HSE06 on r2SCAN geometries run on a-InGaZnO4 cooled at a rate of 3 × 10¹² K/s, Ga atom (neighbours O at 1.81, 1.81 and 1.87 Å; nearest metal Zn at 2.82 Å; 1.55 Å from the defect) with the most spin in its sphere at an O vacancy (charge +1; the missing O was bonded to 2 In, 1 Ga and 1 Zn; nearest metals Ga at 1.5 Å, Zn at 2.0 Å, In at 2.1 Å, In at 2.6 Å and Zn at 3.3 Å) (remark: a learned potential made the glass; this form is never the stable one in HSE06) finished: net s spin on the atom (in its PAW sphere) = 0.060 electrons, net p spin on the atom (in its PAW sphere) = 0.081 electrons, net d spin on the atom (in its PAW sphere) = 0.013 electrons